r2SCAN meta-GGA gives the (112) face of Ta-Be compound Ta$_{2}$Be (I4/mcm) a surface formation energy of 3.0 J m-2. r²SCAN+rVV10 gives the (102) face of As$_{3}$SbTe$_{6}$ (P2$_{1}$/m) a surface formation energy of 0.3 J m-2.